LAK on r2SCAN geometries predicts that an O atom (bonded to 1 In, 1 Ga and 1 Zn; 3.03 Å from the defect) at an O vacancy holding one H (charge +1; as H on metal; the missing O was bonded to 2 In and 2 Zn; nearest metals Zn at 1.8 Å, Zn at 1.8 Å, In at 2.6 Å, In at 2.7 Å and Ga at 2.8 Å) in a-InGaZnO₄ (cooling rate 270 K/ps) (remark: such values missed their lab check; a learned potential made the glass) has a C_Q(¹⁷O) of 4.90 MHz.